DFT results

ZrLu<sub>4</sub>CaN<sub>6</sub> (C2/m) by DFT-r2SCAN → cell volume per atom 13.3 A^3/atom
vysotskite (palladium sulfide), (352) surface by DFT-r2SCAN (remark: may be polar) → surface energy σ 0.98 J/m²